DFT results

With harmonic transition-state theory on r2SCAN+rVV10//rev-vdW-DF2, we obtain for HCHO(ads) → HCO(ads) + H(ads) on the Rh(211) surface (remark: the same calculation in rev-vdW-DF2 missed its lab check on barriers; the slab's lower magnetic state isn't used) a 200 °C forward rate constant, log10(k/s⁻¹) of 12.4, a 300 °C forward rate constant, log10(k/s⁻¹) of 12.5, a 400 °C forward rate constant, log10(k/s⁻¹) of 12.6, a log10 kb (s⁻¹ per site, unit coverages) at 300 °C of 5.9 and a log10 of the reaction probability per incident gas molecule at 300 °C of 0.0. With r2SCAN-D4/SMD//B3LYP-D4, we obtain for Si-O bond breaking by aqueous HF/H3PO4 etchant in the Si(OSiH3)2(CH3)-OSiH3 cluster model of low-k carbon-doped oxide (extra explicit H2O: 3, etchant: 1 mol/L, preassociated, mechanism: associative) (remark: this method missed its lab check) a complexation free energy at 25 °C (reactant complex minus separated reactants) of 26.6 kJ mol⁻¹, a G_rel of the Si–F bond-forming, H-transfer transition state TS1 (25 °C, zero at separated reactants) of 73.3 kJ mol⁻¹, a ΔG for forming the first intermediate, an adduct, from the separate reactants at 25 °C of 59.9 kJ mol⁻¹, a Gibbs free energy of the second intermediate (adduct) relative to the separated reactants at 25 °C of 52.4 kJ mol⁻¹, a Gibbs free energy of TS3 (Si-O bond cleavage) relative to the separated reactants at 25 °C of 54.6 kJ mol⁻¹ and a Gibbs free energy of the product complex relative to the separated reactants at 25 °C of 20.0 kJ mol⁻¹. With transition-state theory on ωB97M-V//r2SCAN+rVV10, we obtain for the reaction NH2* + pyrrole → NC4H4* + NH3 on amorphous Si3N4 with 4.3×10¹⁴ cm⁻² NH2 and 4.3×10¹⁴ cm⁻² NH (surface cell area 1.16 nm², p = 10 Pa) (remark: r2SCAN+rVV10 missed its lab check on sticking probabilities; its edge-sharing tetrahedra may be unusually reactive; one patch of a glass that a learned potential made; the slab has a lower form; with estimated vibrations) an Ea(from adsorbed state, 250 °C) in the Arrhenius rate law of 1.62 eV, a log10 of the forward rate constant from the adsorbed state (s⁻¹) at 250 °C of -4.1, a lg(k_rev/s⁻¹), T = 250 °C of -0.8 and a log10 of the reaction probability at 250 °C of -13.6. Calculations on a ferroelectric o-phase (Pca21) Hf0.5Zr0.5O2 (001) layer between two grounded Mo (110) contacts (8-cation-plane ordered alloy film, Mo (bcc) strained to match, abrupt contacts, up-polarized single-domain state, P vs. cubic fluorite, top contact with 1/2 added O per terminal cation) with PBEsol on r2SCAN+rVV10 geometries (remark: the same calculation in HSE06 missed its lab check) yield an electron injection barrier at the electrode from which the polarization points away of 1.34 eV, an electron Schottky barrier height with polarization pointing toward the interface of 1.27 eV, a p-type SBH (polarization away from the interface) of 2.70 eV and a hole barrier Φh at the interface with positive bound polarization charge of 2.77 eV.